Formula  System  Functional  Result
(10-10) face of AlN with no adsorbed species  recoil ejection of N from the surface, kick 25° from the outward normal at a random open azimuth to the N atom, which has 3 N-Al bonds to the surface and is outermost, 0.93 nm² cell at 0 K, one trajectory after a recoil of 10.47 eV  r²SCAN molecular dynamics  rise of the N (at 5.4 fs) 0.57 Å; rise of the N (at 10.84 fs) 1.06 Å; rise of the N (at 18.17 fs) 1.54 Å; rise of the N (at 27.54 fs) 2.03 Å; rise of the N (at 38.91 fs) 2.51 Å; rise of the N (at 54.6 fs) 3.07 Å
(100) face of TiN with no adsorbed species  recoil ejection of N from the surface, 0.71 nm² slab at 0 K, outermost N with 5 bonds to substrate Ti, launched at 9.635 eV along the outward normal, single run  r²SCAN molecular dynamics  rise of the N (at 62.61 fs) 3.50 Å